Mn$_{2}$Ge(10$\bar{1}$0) slab (P6$_{3}$/mmc), 3.6 Å thick film | DFT-r2SCAN | magnetic moment 2.46 μ_B/atom
VGeSb(100) slab (P4/nmm), 7.2 Å thick film | DFT-HSE06 | magnetic moment 0.34 μ_B/atom